Computed values

When Ru(CO)5 on Al-terminated RuAl(100) with 5.0 preadsorbed C2H5 per nm² (lateral cell area: 1.61 nm²) is calculated with r2SCAN+rVV10//rev-vdW-DF2 (remark: a rough estimate, and no saddle), the energy to press the molecule through the layer, relative to the gas is 0.77 eV.